Computed values

ωB97M-V/SMD//B3LYP-D4 run on first transition state in the aqueous cleavage of the Si-C bond of Si(OH)3-C6H5 (a cluster model of a low-k film, as made or after a plasma) by HF2⁻, 3 further explicit waters, etchant at 1 mol/L, associative path; at this point: Si-F forms finished: Si-C Wiberg bond order (bond to the leaving group) = 0.74, intrinsic atomic orbital charge on the central Si = 1.81 e, intrinsic atomic orbital charge on the leaving C = -0.43 e, Si-F Wiberg bond order (forming bond) = 0.19
r²SCAN run on amorphous phase of In-Ga-Zn-O with 1:3:2 cation stoichiometry, O atom (bonded to 1 In, 1 Ga and 1 Zn; 2.78 Å from the defect) at an O vacancy (charge 0; the missing O was bonded to 2 Ga and 1 Zn; nearest metals Ga at 1.7 Å, Ga at 1.7 Å, Zn at 2.8 Å, Ga at 3.2 Å and Ga at 3.3 Å) (remark: such values missed their lab check; a learned potential made the glass) finished: quadrupole coupling C_Q of ¹⁷O = 5.25 MHz, field-gradient asymmetry η = 0.45
PBE0-D3(BJ)/SMD//B3LYP-D4 run on H3PO4-assisted hydrolysis of the Si-O bond in the SiH(CH3)2-OSiH3 cluster model of a silylated oxide or low-k film, in aqueous solution, extra explicit waters: 3, etchant: 1 M, mechanism: associative (remark: this method missed its lab check; in ωB97M-V/SMD it lies below a neighboring minimum, so is no barrier from that side) finished: Gibbs energy of the second transition state relative to the separated reactants (Si-O breaks and H transfer, 25 °C) = 91.7 kJ/mol
HSE06 ΔSCF run on a-SiO2/a-InGaZnO4 stack, Zn atom (bonded to 3 O at 1.86 to 2.25 Å, 1 Zn at 2.59 Å and 1 Ga at 2.79 Å; 1.7 Å from the defect's centre; 0.8 Å into the amorphous InGaZnO4 from the interface) at an O vacancy (charge 0; 2.2 Å into the amorphous InGaZnO4 from the interface) in a stack (remark: atoms' shifts narrowly missed their lab check; one small model of the interface) finished: core-level Zn 2p binding-energy shift (relative to the same atom without the defect) = 0.39 eV